Computed values

At the ωB97M-V//ωB97X-D3(BJ) level, gaseous NbF3 (name: niobium trifluoride) (remark: a ground state's spin is unsure) shows an E(cation, optimized) − E(cation, neutral geometry) of -0.46 eV and an anion energy change on optimisation from the neutral molecule's geometry of -0.06 eV.
At the r2SCAN+rVV10 level, NH on an otherwise clean Ru(0001) surface (non-dissociative adsorption, θ = 0.99 nm⁻²) shows a shortest bond from adsorbate N to surface Ru of 2.00 Å and a largest change in N-H bond length on adsorption of -0.021 Å.
According to r2SCAN-D4//ωB97X-D3(BJ), the gas-phase ion-pair formation e⁻ + Ir(C5Me5) → Ir⁻ + C5Me5⁺ + e⁻ (remark: not checked against measurements; a ground state's spin is unsure) has a 0 K thermochemical threshold energy of 8.23 eV.
According to rev-vdW-DF2, the reaction CuCl* + BH2* → Cu* + BH2Cl* on Cu(111) (remark: this method puts whole depositions too far uphill) has a reaction energy E_rxn, non-interacting separate adsorbates of -0.04 eV.
At the optB88-vdW//rev-vdW-DF2 level, the reaction Mo((CH3)3CN)2(N(CH3)2)2* → Mo((CH3)3CN)2(N(CH3)2)* + N(CH3)2* on Mo(110) precovered with 24.0 B per nm² (supercell area of 1.75 nm²) (remark: the same calculation in rev-vdW-DF2 missed its lab check on clean surfaces' barriers; the search may have missed a lower arrangement of the layer) shows a forward activation barrier from the adsorbed reactant of 0.40 eV and a transition-state energy relative to the gas-phase reactant of -3.70 eV.
According to r2SCAN+rVV10, a free-standing (001) film of 6 cation layers cut from polar orthorhombic (Pca21) Hf0.5Zr0.5O2 (polar axis c, Hf and Zr in alternate planes, with 4 H2O taken up on each face per 26 Å² cell, faces named by its polarization as cut) (remark: not checked against measurements; the film left that phase as it relaxed, and what it became depends on the search) has an interlayer spacing between cation layers 1 and 2 (numbered from the positively polarized surface) of 2.774 Å, an interlayer spacing between cation layers 2 and 3 (numbered from the positively polarized surface) of 2.346 Å, an interlayer spacing between cation layers 3 and 4 (numbered from the positively polarized surface) of 2.807 Å, an interlayer spacing between cation layers 4 and 5 (numbered from the positively polarized surface) of 2.346 Å and an interlayer spacing between cation layers 5 and 6 (numbered from the positively polarized surface) of 2.773 Å.
According to ωB97M-V without VV10//ωB97X-D3(BJ), gaseous AuCl(CO) (name: carbonylchlorogold) (remark: not checked against measurements) has a rotationally averaged electronic polarisability in the static limit of 9.01 Å³.
According to RPBE on rescaled rev-vdW-DF2 geometries, a single C-for-Mo substitution 0.6 Å under the terminating Si plane of Mo3Si(110) (C displaced from the lattice site after relaxation) (remark: the same calculation in rev-vdW-DF2 missed its lab check on pure metals) has a ΔEf(C_Mo) vs. CH4(g) − 2 H2(g) and solid Mo of 4.34 eV and an energy change on moving the impurity to this site from an equivalent site 4.1 Å below the surface of -0.13 eV.
According to r2SCAN+rVV10//rev-vdW-DF2, H2* cracking to 2 atomic H* on a Ti5Si3(0001) slab with an Si/Ti mixed termination (remark: the same calculation in rev-vdW-DF2 missed its lab check; run without spin, with rev-vdW-DF2's change with spin added; the program warned about an electronic state; the saddle is mainly another motion than the bond's breaking) has a forward activation barrier from the adsorbed reactant of 0.10 eV and a transition-state energy relative to the gas-phase reactant of -0.32 eV.
At the PBE0-D3(BJ) level, the gas-phase reaction HfF2(OH)2 → HfF(OH)2 + F (remark: not checked against measurements) shows a reaction enthalpy for bond cleavage at 298 K of 648.2 kJ/mol and a ΔrS(298 K, 1 bar) of 134 J/(mol K).
At the HSE06 level, an Au_i center in low quartz (SiO2) (total magnetization (μB): 1 for q = 0, 0 for q = -1, metastable minimum for q = -1) (remark: one charge is never the lowest (negative U); such barriers missed their lab check, and real ones can be far lower) shows a classical barrier to electron trapping by the defect in charge state 0, from configuration-coordinate curves of 0.44 eV and an electron capture barrier from Marcus theory (initial charge state 0) of 0.51 eV.
At the r2SCAN-D4//ωB97X-D3(BJ) level, the gas-phase dissociation HiPr-amd → (CH3)2CHNC(CH3)NH + iPr (parent molecule: N,N'-diisopropylacetamidine) (remark: not checked against measurements) shows a bond dissociation energy D_0 of 3.01 eV.
At the unimolecular rate theory on CCSD(T)//PBE0-D3(BJ) level, gaseous RuH2(PF3)4 (10 Pa in N2 diluent (100 Pa)) (remark: the same calculation in ωB97M-V missed its lab check on main-group rates) shows a log10(k_max / s⁻¹) for total one-step unimolecular decomposition at 100 °C, with k_max an upper bound of -6.4, a log10(k_max / s⁻¹) for total one-step unimolecular decomposition at 200 °C, with k_max an upper bound of -1.5, a log10(k_max / s⁻¹) for total one-step unimolecular decomposition at 300 °C, with k_max an upper bound of 1.9, a log10(k_max / s⁻¹) for total one-step unimolecular decomposition at 400 °C, with k_max an upper bound of 4.4 and a temperature for an upper-limit total one-step unimolecular decomposition rate of 0.01 s⁻¹ of 185 °C.
At the r2SCAN+rVV10 level, an unsupported (101) nanosheet comprising 8 cationic layers of orthorhombic Pca21-ZrO2 (polar axis c, with 1 × (3 O replaced by 2 N) on each face per 37 Å² cell, faces named by its polarization as cut) (remark: not checked against measurements; the film left that phase as it relaxed, and what it became depends on the search) shows a mean Bader charge of the cations in cation layer 7 from the face the polarization points toward of 2.58 e and a mean Bader charge of the cations in cation layer 8 from the face the polarization points toward of 2.45 e.
According to DLPNO-CCSD(T)/CBS//B3LYP-D4 plus ωB97M-V/SMD solvation, the aqueous reaction HF + [Si(OH)3(OAl(OH)3)]⁻ → Si(OH)4 + [AlF(OH)3]⁻ (undissociated solutes at 1 mol L⁻¹ in pure water, no explicit solvent molecules) (remark: checked against only a few measurements; the continuum hydrates HF too weakly; continuum solvation is poor at so high a charge) has a ΔG at 25 °C of -41.3 kJ/mol.
According to PBEsol, Y-doped antipolar orthorhombic Pbca Hf0.5Zr0.5O2 with 6.25% Y on the cation sites and 1.56% charge-compensating O vacancies on the O sites (in-plane lattice fixed to the polar phase's (111) plane at +2% biaxial strain, most stable orientation of this phase, one Hf15Zr15Y2O63 special quasirandom structure) (remark: not checked against measurements) has a total energy relative to the ferroelectric orthorhombic (Pca2_1) film of -6.7 meV per formula unit.
At the r2SCAN+rVV10//rev-vdW-DF2 level, the reaction MoBr4* + SiH3* → MoBr3* + SiH3Br* on Si-terminated tetragonal MoSi2(112) (remark: this method puts whole depositions too far uphill) shows a reaction energy E_rxn, non-interacting separate adsorbates of -0.73 eV.
According to TASK on r2SCAN geometries, GaN (space group P6_3mc) doped with 9.2×10²⁰ cm⁻³ of Se replacing 2.08% of the N atoms (periodic dopants in charge state q = 0, undoped lattice parameters from r2SCAN, w/o SOC) (remark: not checked against measurements) has a Fermi level relative to the conduction band minimum of 1.138 eV.
According to rev-vdW-DF2 on r2SCAN+rVV10 geometries, single Co atom on S-deficient freestanding monolayer 1T-TiS2, with a closest pair of S atoms removed from the top and bottom surfaces (remark: not checked against measurements; the empty opening is metastable) has a permeation barrier across the sheet, referenced to the landing site of 1.50 eV and a ΔE‡ for passage through the sheet from the most stable site of 1.64 eV.
According to r2SCAN+rVV10//rev-vdW-DF2, the surface reaction C5* (ring) → CCCCC* on Ir(211) (ring-C5: a ring of bare carbon atoms) (remark: not checked against measurements) has a reaction energy E_rxn, non-interacting separate adsorbates of -1.46 eV.
According to PBEsol ΔSCF on r2SCAN+rVV10 geometries, a C atom (bonded to 2 H, O and C; one of 4 alike) of intact adsorbed Si(OEt)4 on amorphous InGaZnO4 with 6.9 OH groups/nm² (adsorbate coverage of 0.86 per nm²) (remark: not checked against measurements; one small patch, and a learned potential made the glass; the surface is metastable, as it has a lower form; partly dissociated, with a bond stretched by over 18%; a bond of the surface opens) has a core-level C 1s binding-energy shift (relative to C bonded to 2 H, O and C in gaseous Si(OEt)4) of -1.11 eV.
According to optB88-vdW//rev-vdW-DF2, O adatoms on the Si-terminated (011) surface of IrSi (axes b < a < c) (supercell area of 1.57 nm²) (remark: not checked against measurements; the surface itself rearranges; may be far too high, as forms that rebuild the surface were set aside) has a mean formation energy per adsorbate at 14.0 per nm², against O2(g) of -2.48 eV and a mean formation energy per adsorbate at 14.6 per nm², against O2(g) of -2.36 eV.
At the r2SCAN on HSE06 geometries level, Al on Si's site next to N on Si's site in diamond cubic Si (Fd-3m) (charge -1, spin 1/2, about Cs symmetry, nucleus: Si with 4 Si at 2.35 to 2.36 Å, 3.75 Å from the atom with the most spin, mean of 2 alike) (remark: the isotropic part lacks core polarization) shows a ²⁹Si Fermi contact term of -36.7 MHz and a ²⁹Si dipolar hyperfine coupling T (A∥ = a_iso + 2T) of -3.95 MHz.
At the PBEsol (partly with r2SCAN force constants) + T-matrix and Boltzmann transport level, a Cl_O center in β-Ga2O3 (C2/m) (O site (CN = 3, two octahedral Ga neighbors), defect charge +1, carrier scattering of phonons excluded, mean over crystal directions) (remark: the same calculation in r2SCAN missed its lab check on dopants that give free carriers; the defect's scattering is probably a little low) shows a defect concentration giving ΔκL/κL,0 = −10% at 300 K of 9.4e+19 cm^-3.